Calculations on O at the fcc Al Σ5 (210)[001] symmetric tilt GB (one segregated atom for every 0.89 nm² of boundary) with r²SCAN (remark: this method missed its lab check) yield a min E$_{seg}$ vs. interstitial solute in bulk Al (E$_{seg}$ < 0: segregation favored) of -0.23 eV.
Calculations on a substitutional Y impurity at the Zr site next to a substitutional Cl impurity at the O site in monoclinic ZrO$_{2}$ [P2$_{1}$/c] (charge -1, spin 1/2, on the O site with 3 Zr at a mean 2.09 Å, about C1 symmetry, nucleus: Zr with 7 O at 2.00 to 2.34 Å, 3.29 Å from the atom with the most spin) with PBEsol on HSE06 geometries (remark: not checked against measurements) yield an e²qQ/h (⁹¹Zr) of 24.0 MHz.
Calculations on an O atom (bonded to 3 Zn; 3.92 Å from the defect) at interstitial H (charge -1; as a hydroxyl; nearest metals Zn at 2.4 Å, Ga at 2.6 Å, Zn at 2.6 Å, Ga at 2.7 Å and Zn at 2.8 Å) in amorphous phase of In-Ga-Zn-O with 1:1:4 cation stoichiometry with HSE06 on r2SCAN geometries (remark: such values missed their lab check; a learned potential made the glass; the structure isn't a minimum in HSE06; it may ionize in a larger cell; metals trap two of the electrons, and in HSE06 such forms are almost never as stable as charge +1; includes a lasting rearrangement of the glass) yield an oxygen-17 quadrupolar coupling C_Q of 4.68 MHz.
Calculations on a Zn atom (bonded to 4 O at 1.94 to 2.03 Å) in amorphous phase of In-Ga-Zn-O with 2:1:2 cation stoichiometry (pristine, quenched model 5) with r2SCAN with semicore states (remark: such values missed their lab check; a learned potential made the glass) yield a C_Q(⁶⁷Zn) of 27.9 MHz.
Calculations on CH$_{3}$CH$_{2}$I* dissociation into C$_{2}$H$_{5}$* + I* on the Mo(110) surface at an acac coverage of 2.3 nm⁻² (1.75 nm² cell, acac: acetylacetonate) with optB88-vdW//rev-vdW-DF2 (remark: the same calculation in rev-vdW-DF2 missed its lab check on clean surfaces' barriers; the layer has a lower arrangement that the search missed; the clean surface's cell may differ in width) yield a transition-state destabilization relative to the clean surface, both energies referenced to the gas (positive = less stable) of 0.78 eV.
With LAK on r2SCAN geometries, we obtain for an O atom (bonded to 2 Ga at 1.83 to 1.89 Å) in amorphous phase of In-Ga-Zn-O with 2:3:1 cation stoichiometry (pristine, quenched model 7) (remark: such values missed their lab check; a learned potential made the glass) an oxygen-17 quadrupolar coupling C_Q of -4.38 MHz.
Calculations on a Hf atom (bonded to 3 N and 5 C, and to F of the surface) of intact adsorbed HfCp(NMe2)3 on fluorinated ($\bar{1}$11) surface of monoclinic HfO$_{2}$ with 18.3 F atoms per nm² (adsorbed at a surface density of 0.76 × 10¹⁴ per cm²) with HSE06 ΔSCF on r2SCAN+rVV10 geometries (remark: its lab check passed, but had no case like this; the surface is metastable, as it has a lower form; its calibration, in a metal, may not carry over; a bond of the surface opens; less sure for a transition metal in a compound) yield a Hf 4f7/2 core-level binding energy (CLBE, from the surface's pre-adsorption vacuum level, aligned to one measured peak) of 22.55 eV.
Calculations on a perovskite BaTiO$_{3}$ supercell of 8 formula units with 1 Ti replaced by Al and 1 H added interstitially (space group P1, fully optimized lattice, most stable atomic arrangement found) with r2SCAN+rVV10 (remark: not checked against measurements) yield a normalised weight w_O at the valence band edge of 0.98, a Ti contribution to the conduction band minimum of 0.92 and an O contribution to the conduction band minimum of 0.07.
With GGA-PBEsol, we obtain for a perovskite (BaTiO$_{3}$)_8 cell with Ga occupying 1 and Ta occupying 1 of the Ti positions (zero-stress geometry with Cm symmetry, lowest-energy atomic arrangement found, axes chosen so that a$_{pc}$ ≤ b$_{pc}$ ≤ c$_{pc}$) (remark: not checked against measurements; the cell is polar, so this may be a frozen ferroelectric's response; includes local shifts around the defects) a P$_{ion}$ (formal charges) of 15.3 μC cm⁻².
With harmonic transition-state theory on optB88-vdW//rev-vdW-DF2, we obtain for decomposition of SiH$_{3}$CH$_{3}$* to CH$_{3}$* + SiH$_{3}$* on t-MoSi$_{2}$(112) with Si termination and a precoverage of 19.4 Mo/nm² (lateral cell area: 1.24 nm²) (remark: the same calculation in rev-vdW-DF2 missed its lab check on clean surfaces' barriers) a log10 of the reactive sticking coefficient at 300 °C of 0.0.
With HSE06 on r2SCAN geometries, we obtain for GaN (space group P63mc) doped with 2.7×10²¹ cm⁻³ Pb (6.25% of the Ga sublattice) (non-SOC calculation, ordered array of neutral impurities, host at its undoped r2SCAN lattice constants) (remark: not checked against measurements; its carriers are neither clearly free nor bound; the conduction band edge is ill-defined) an energy change from undoped to doped crystal for the lowest majority-spin sublevel of the conduction band minimum of -1.524 eV, a spectral weight of the lowest majority-spin level of the split conduction band minimum of 51 %, a ΔE on doping (2nd-lowest sublevel of the split CB edge, majority spin) of 0.646 eV and a majority-spin spectral weight of the second-lowest split conduction-band-edge level of 47 %.
With DD-r2SCAN, we obtain for a substitutional S impurity at the C site next to a substitutional As impurity at the Si site in 4H-SiC (most stable geometry for each charge state) (remark: the pair may not be bound; not checked against measurements) a relaxation volume ΔV$_{rel}$ of the +3 charge state, Fermi energy at the valence band edge of 11.7 Å³, a relaxation volume ΔV$_{rel}$ of the +3 charge state, Fermi energy at the conduction band edge of 13.2 Å³, a slope of defect formation energy vs. (001) biaxial tensile strain, charge state +3, Fermi level at VBM of -422 meV/%, a dE_f/dε for uniaxial stress ∥ [100] (ε > 0 in tension, q = +3, E$_{F}$ = E$_{VBM}$, min. over orientations) of -170 meV/% and a max. dE_f/dε over orientations (uniaxial stress ∥ [100], tensile ε > 0, q = +3, E$_{F}$ = E$_{VBM}$) of -167 meV/%.
Calculations on the etch step (*NH)SiF(CH3)2 + HCl(g) → *NH2 + SiClF(CH3)2(g) (HCl breaking the last Si-N back bond) on α-cristobalite SiO$_{2}$(101) surface with 4.9 single silanols/nm² (1.63 nm² slab model) with RPBE//r2SCAN+rVV10 (remark: r2SCAN+rVV10 missed its lab check on barriers; a higher saddle may lie on the way; the saddle covers only a later part of the step) yield an E$_{a}$ (from the adsorbed state) of 0.76 eV and a TS energy relative to isolated reactants of 0.52 eV.
Calculations on hexagonal TaSi$_{2}$ [P6$_{2}$22] (C40, [0001](11$\bar{2}$0) shear, all other σ$_{ij}$ = 0) with r²SCAN yield a strain along the plane normal under 22.8% shear of 0.3 % and a strain along the plane normal under 24.5% shear of -0.4 %.
With GGA-PBEsol, we obtain for an ordered alloy with Be on 1 of 16 Ge sites in Ge [Fd$\bar{3}$m] (F$\bar{4}$3m Ge$_{15}$Be simulation cell, zero net charge) a mean a-axis lattice parameter in terms of the host cell of 5.610 angstrom.
With r²SCAN, we obtain for an As dangling bond (backed by two Ga and one As) near the interface of Al2O3 on As-terminated GaAs(001) (1.6 Å into the GaAs from interface 2, the lower As-terminated (001) face of GaAs against Al2O3, total charge 0, reaction: As-H + H′2 → As-H′ + HH′) (remark: one path at one site in one model; an end point may not be fully relaxed; not checked against measurements) an initial state (IS) energy with the noninteracting neutral passivated defect and H$_{2}$ gas molecule as the reference of 0.24 eV.
With RPBE//r2SCAN+rVV10, we obtain for the reaction N-H* + SiCl4 → N-SiCl3* + HCl (first ligand exchange) on TiN(111) terminated by a full NH layer at the next N lattice sites (lateral cell area of 0.93 nm²) (remark: r2SCAN+rVV10 missed its lab check on barriers; a higher saddle may lie on the way) an E$_{a}$ from the adsorbed state of 2.02 eV, an E$_{TS}$ relative to separated reactants of 2.24 eV, an energy barrier of the reverse surface reaction, from adsorbed products of 1.91 eV and an overall energy barrier including desorption (largest rise from any state to a later one) of 2.24 eV.
With RPBE//rev-vdW-DF2, we obtain for the reaction SiHOCH(CH3)2* → CH3CH(CH3)O* + SiH* on Si/Ti-terminated C54-TiSi2(131) (axes a < b < c) an E$_{TS}$ − E$_{IS}$, with the adsorbed reactant as initial state of 0.08 eV.
With r²SCAN, we obtain for an extra W atom in amorphous phosphosilicate with eight Si per P (charge state +2, E$_{F}$ at midgap, averaged over the lowest-energy site of each cell) (remark: not checked against measurements; the glass is a bond-switching model) a heat of solution relative to bulk W of 5.69 eV and an E$_{sol}$ (ref. free W atom) of -2.23 eV.
Calculations on a substitutional N impurity at the O site in A-La$_{2}$O$_{3}$ (N↑ − N↓ equivalent to 1 μB at q = +6 and 0 μB at q = +5, higher-lying local minimum at q = +5) with HSE (remark: it has rearranged away from the named sites; one charge is never the lowest (negative U); an unsure charge correction; from an extrapolated curve; such barriers missed their lab check, and real ones can be far lower) yield a nonradiative electron capture barrier in the Marcus approximation, charge state +6 before capture of 1.38 eV.
Calculations on an N atom (in C6H18N3Zr; bonded to 2 C and Zr, and to Ti of the surface; one of 2 alike) of the adsorbed product of the step O-H* + Zr(NMe2)4 → O-Zr(NMe2)3* + HNMe2 on hydroxylated anatase TiO$_{2}$ (001) facet with 4.7 singly coordinated OH groups per nm² (adsorbed at a surface density of 0.78 × 10¹⁴ per cm²) with r2SCAN+rVV10 (remark: the real surface's full reconstruction is left out; the product may have lower forms) yield a shortest N–C bond length of 1.46 angstrom, a largest bond length d(N–C) of 1.48 angstrom, a nitrogen–zirconium bond length of 2.36 angstrom, a bond length between adsorbate N and surface Ti of 2.11 angstrom and a height h above the top non-H atom of the adsorbate-free slab of 0.6 angstrom.
Calculations on gaseous Ir(CO)(NH3) (name: ammine(carbonyl)iridium) with G0W0@ωB97X-D3(BJ)//ωB97X-D3(BJ) (remark: not checked against measurements) yield a vertical ionization energy from occupied level 1 (counted from the HOMO, degenerate levels as one) of 7.2 eV, a vertical ionization energy from occupied level 2 (counted from the HOMO, degenerate levels as one) of 7.6 eV, a vertical ionization energy from occupied level 3 (counted from the HOMO, degenerate levels as one) of 8.0 eV, a vertical ionization energy from occupied level 4 (counted from the HOMO, degenerate levels as one) of 8.1 eV, a vertical ionization energy from occupied level 5 (counted from the HOMO, degenerate levels as one) of 8.2 eV and a vertical ionization energy from occupied level 6 (counted from the HOMO, degenerate levels as one) of 8.7 eV.
Calculations on a P monovacancy next to a substitutional N impurity at the P site in GaP (charge 0, spin 1/2, about C1 symmetry, nucleus: Ga with 4 P at 2.36 to 2.37 Å, 3.93 Å from the atom with the most spin) with HSE (remark: this charge is never the stable one; the isotropic part lacks core polarization) yield a gallium-69 hyperfine parameter along the principal axis of weakest coupling of 74.0 MHz, a ⁶⁹Ga principal hyperfine coupling constant (second largest in magnitude) of 75.6 MHz and a ⁶⁹Ga A-tensor eigenvalue of largest magnitude of 88.2 MHz.
With PBEsol on rescaled r2SCAN geometries, we obtain for P migration by the interstitial mechanism in TiAlN2 [I41/amd] (at rest P takes a site of N and pushes that atom out) (remark: not checked against measurements; the small cell strains the interstitial, raising its energy; the small cell strains the saddle, raising its energy) an activation energy for migration in the (001) plane neglecting zero-point energy of 1.81 eV and an E$_{m}$ in the (001) plane (incl. r2SCAN ZPE) of 1.79 eV.